DFT results

Calculations on trigonal Pt2ZrS3Te3 (P3m1) with SCAN yield a density of states within about 0.2 eV of the Fermi level of 0.360 states/eV per atom.

With DFT (PBEsol), we obtain for rhombohedral Ag-Cu-Al compound Ag2CuAl4 (R3m) a volume of 15 Å³/atom.

Calculations on tetragonal CaRuO4 (calcium ruthenium oxide) (I4_1/amd) (-1% biaxial strain parallel to (001)) with r2SCAN meta-GGA yield a net magnetic moment of 0.0 μB/atom.

Calculations on RbCr5S8 (C2/m) (+1% biaxial strain in the (001) plane) with GW (G0W0 from r2SCAN) yield a calculated band gap of 1.8 eV.

Calculations on Ti2ReS3Se3 (Cm) with rVV10 yield a volume of 20 Å³/atom.

With HSE06+D3, we obtain for thiourea (CH4N2S) (Pnma) a longest distance from C to its first shell of neighbours of 1.328 Å.

With HSE06+D3, we obtain for triclinic C8H26B2N4 (P-1) a calculated band gap of 5.2 eV.

Calculations on orthorhombic Ga4AlAs2Sb3 (Imm2) (-2% biaxial strain parallel to (100)) with PET-OMAD-S (machine-learned potential) yield an energy relative to the unstrained cell of 7.580 meV/atom and a mean in-plane stress, positive in tension of -2.319 GPa.

Calculations on tetragonal CsRbH2 (cesium rubidium hydride) (P4/mmm) (-1.2% biaxial strain parallel to (110)) with HSE06@PBE yield a calculated smallest direct gap of 3.830 eV.

With HSE06+D3(BJ), we obtain for hexachlorobenzene (C6Cl6) a volume of 19 Å³/atom.

With HSE06+BSE, we obtain for trigonal Na2TiF6 (sodium titanium fluoride) (P-31m) (with the lattice vectors of Ag2TiF6) a binding energy of the lowest direct exciton of 4.253 eV, an energy of the lowest bright exciton of 3.893 eV and a refractive index at 589 nm with excitons of 1.532. As measured, unstrained Na2TiF6 (hexagonal, P321) has a refractive index of 1.419 (at 589 nm, in the basal plane).

With r2SCAN+D3(BJ), we obtain for BiAsTe3 (C2/m) a formation energy of -0.1 eV/atom.